DFT results

baddeleyite-type HfO$_{2}$, $\mathrm{F_{O}}$-$\mathrm{Sc_{Hf}}$, charge +1, spin 1/2, on the O site with 3 Hf at a mean 2.08 Å, about C1 symmetry, nucleus: Hf with 7 O at 2.04 to 2.23 Å, 2.23 Å from the atom with the most spin by DD-PBE0 on HSE06 geometries => N↑ − N↓ in the atom's Voronoi cell -0.013 electrons
3C-SiC, $\mathrm{Mg_{Si}}$, 3C polytype, charge +1, spin 3/2, about Td symmetry, nucleus: Si with 4 C at 1.88 to 1.89 Å, 3.58 Å from the atom with the most spin, mean of 6 alike by PBEsol on HSE06 geometries => N↑ − N↓ in the atom's Voronoi cell 0.000 electrons